Q: What does PBE give for Sc3InN4 in C2/m (-1.5% biaxial strain in the (001) plane)?
A: The electron effective mass is 0.45 mₑ.

Q: What does PBE give for NbMg in Pm-3m, #221 (remark: doubtful; without LO-TO splitting)?
A: The highest Γ-point phonon frequency is 262 cm⁻¹.

Q: What does PBE give for PtNi3SiGe3 in Pm, #6 (-3% biaxial strain in the (001) plane)?
A: The V/N is 13.9 A^3/atom.

Task: estimate the PET-OMat-S+D3(BJ) (machine-learned potential) result for In2ScAlO6 in Cm (-2% uniaxial strain along [100]).
Answer: V/N 11.9 A^3/atom